compound; theory; remark; log10 of the high-pressure-limit rate constant (cm³ molecule⁻¹ s⁻¹) at 100 °C; log10 of the high-pressure-limit rate constant (cm³ molecule⁻¹ s⁻¹) at 200 °C; log10 of the high-pressure-limit rate constant (cm³ molecule⁻¹ s⁻¹) at 300 °C; log10 of the high-pressure-limit rate constant (cm³ molecule⁻¹ s⁻¹) at 400 °C
WO2Cl2 + CH3CH2OH → WO2(CH3CH2O)Cl + HCl (gas-phase protonolysis); transition-state theory with Eckart tunneling on CCSD(T)//ωB97X-D3(BJ); "the same calculation in ωB97M-V missed its lab check on rates; its basis overbinds saddles with such heavy atoms, so the barrier is probably too low"; -16.6; -16.3; -16.0; -15.9